First-principles data

Calculations on Rb2TlAgBr6 (No. 14) with r²SCAN+rVV10 yield an average Bader volume of Rb of 28.9 Å3, an average Bader volume of Tl of 20.1 Å3, an average Bader volume of Ag of 18.8 Å3 and an average Bader volume of Br of 37.5 Å3.
Calculations on Hf4BN3 (Pm-3m) with DFT-r2SCAN yield an average Bader volume of Hf of 11.4 Å3, an average Bader volume of B of 14.0 Å3 and an average Bader volume of N of 12.4 Å3.
Calculations on TiTa3Co2 (No. 42) with DFT-r2SCAN yield an average Bader volume of Ti of 10.4 Å3, an average Bader volume of Ta of 16.8 Å3 and an average Bader volume of Co of 14.8 Å3.
Calculations on C26H20N6 (P-1) with r²SCAN+rVV10 yield an average Bader volume of C of 10.1 Å3, an average Bader volume of H of 5.8 Å3 and an average Bader volume of N of 18.0 Å3.
Calculations on Ba3Ag9Au2 (No. 71) with DFT-r2SCAN yield an average Bader volume of Ba of 26.2 Å3, an average Bader volume of Ag of 23.1 Å3 and an average Bader volume of Au of 25.8 Å3.
Calculations on C8H20N2O2Sn (Aea2) with r²SCAN+rVV10 yield an average Bader volume of N of 9.1 Å3, an average Bader volume of H of 6.8 Å3, an average Bader volume of Sn of 31.1 Å3, an average Bader volume of C of 8.2 Å3 and an average Bader volume of O of 15.4 Å3.
With DFT-r2SCAN, we obtain for Sc3Rh4Si4 (Immm) an average Bader volume of Sc of 10.6 Å3, an average Bader volume of Rh of 19.3 Å3 and an average Bader volume of Si of 15.5 Å3.
With DFT-r2SCAN, we obtain for NiPd2Au (No. 166) an average Bader volume of Ni of 11.3 Å3, an average Bader volume of Pd of 15.5 Å3 and an average Bader volume of Au of 17.0 Å3.
Calculations on HgMnCl4 (No. 166) with r²SCAN+U+rVV10 yield an average Bader volume of Hg of 19.0 Å3, an average Bader volume of Mn of 11.6 Å3 and an average Bader volume of Cl of 28.5 Å3.
With r²SCAN+rVV10, we obtain for PtSn5Se4 (I4/mmm) an average Bader volume of Pt of 27.0 Å3, an average Bader volume of Sn of 21.7 Å3 and an average Bader volume of Se of 28.1 Å3.
With DFT-r2SCAN, we obtain for ZrAs2O7 (zirconium pyroarsenate) (No. 14) an average Bader volume of Zr of 10.1 Å3, an average Bader volume of As of 7.8 Å3 and an average Bader volume of O of 17.6 Å3.
With DFT-r2SCAN, we obtain for Heusler CuAuZn2 (No. 225) an average Bader volume of Cu of 12.9 Å3, an average Bader volume of Au of 20.2 Å3 and an average Bader volume of Zn of 11.7 Å3.
With DFT-r2SCAN, we obtain for LaCu6Ga4 (No. 187) an average Bader volume of La of 21.4 Å3, an average Bader volume of Cu of 14.1 Å3 and an average Bader volume of Ga of 15.4 Å3.
Calculations on Ni6SbTe2 (No. 107) with DFT-r2SCAN yield an average Bader volume of Ni of 11.7 Å3, an average Bader volume of Sb of 16.7 Å3 and an average Bader volume of Te of 24.6 Å3.
With DFT-r2SCAN, we obtain for TlFeTiS3 (P-1) an average Bader volume of Tl of 29.6 Å3, an average Bader volume of Fe of 11.6 Å3, an average Bader volume of Ti of 9.4 Å3 and an average Bader volume of S of 25.4 Å3.
Calculations on Ti6AuIn (Pm-3) with DFT-r2SCAN yield an average Bader volume of Ti of 13.7 Å3, an average Bader volume of Au of 28.5 Å3 and an average Bader volume of In of 26.6 Å3.
With DFT-r2SCAN, we obtain for Zr3Ga4 (No. 63) an average Bader volume of Zr of 16.4 Å3 and an average Bader volume of Ga of 20.0 Å3.
Calculations on RbNaTl2Br8 (No. 82) with r²SCAN+rVV10 yield an average Bader volume of Rb of 26.7 Å3, an average Bader volume of Na of 10.9 Å3, an average Bader volume of Tl of 22.4 Å3 and an average Bader volume of Br of 39.8 Å3.
With DFT-r2SCAN, we obtain for TiVS3 (No. 11) an average Bader volume of Ti of 9.3 Å3, an average Bader volume of V of 9.6 Å3 and an average Bader volume of S of 23.0 Å3.
Calculations on Ca5Ga2Al (No. 140) with DFT-r2SCAN yield an average Bader volume of Ca of 17.7 Å3, an average Bader volume of Ga of 41.6 Å3 and an average Bader volume of Al of 67.5 Å3.
Calculations on TlGdP2S6 (No. 4) with r²SCAN+rVV10 yield an average Bader volume of Tl of 28.9 Å3, an average Bader volume of Gd of 16.8 Å3, an average Bader volume of P of 10.7 Å3 and an average Bader volume of S of 27.7 Å3.
With r²SCAN+rVV10, we obtain for InP (indium monophosphide) (No. 136) an average Bader volume of In of 22.2 Å3 and an average Bader volume of P of 31.4 Å3.
With r²SCAN+rVV10, we obtain for Cs6HfS4 (P63mc) an average Bader volume of Cs of 44.0 Å3, an average Bader volume of Hf of 15.1 Å3 and an average Bader volume of S of 38.4 Å3.
Calculations on BaLa5Se8 (No. 82) with r²SCAN+rVV10 yield an average Bader volume of Ba of 24.6 Å3, an average Bader volume of La of 21.9 Å3 and an average Bader volume of Se of 31.1 Å3.
With DFT-r2SCAN, we obtain for HfTi4Ta3N8 (R-3m) an average Bader volume of Hf of 10.3 Å3, an average Bader volume of Ti of 7.9 Å3, an average Bader volume of Ta of 10.9 Å3 and an average Bader volume of N of 11.0 Å3.
With DFT-r2SCAN, we obtain for Y8Ge5Te (No. 82) an average Bader volume of Y of 17.4 Å3, an average Bader volume of Ge of 35.2 Å3 and an average Bader volume of Te of 38.2 Å3.
With DFT-r2SCAN, we obtain for AuZn2 (No. 139) an average Bader volume of Au of 20.8 Å3 and an average Bader volume of Zn of 12.5 Å3.
Calculations on Cs2SnTe2Se (No. 12) with r²SCAN+rVV10 yield an average Bader volume of Cs of 41.7 Å3, an average Bader volume of Sn of 24.1 Å3, an average Bader volume of Te of 57.8 Å3 and an average Bader volume of Se of 42.3 Å3.
With DFT-r2SCAN, we obtain for YScRu (No. 107) an average Bader volume of Y of 19.6 Å3, an average Bader volume of Sc of 15.5 Å3 and an average Bader volume of Ru of 32.4 Å3.
With DFT-r2SCAN, we obtain for AgBiCr2O8 (No. 82) an average Bader volume of Ag of 16.2 Å3, an average Bader volume of Bi of 16.3 Å3, an average Bader volume of Cr of 6.8 Å3 and an average Bader volume of O of 12.9 Å3.
Calculations on KAu3Si2 (No. 12) with DFT-r2SCAN yield an average Bader volume of K of 20.3 Å3, an average Bader volume of Au of 28.8 Å3 and an average Bader volume of Si of 14.2 Å3.
Calculations on Sc4MgRh3 (No. 123) with DFT-r2SCAN yield an average Bader volume of Sc of 11.3 Å3, an average Bader volume of Mg of 7.5 Å3 and an average Bader volume of Rh of 29.7 Å3.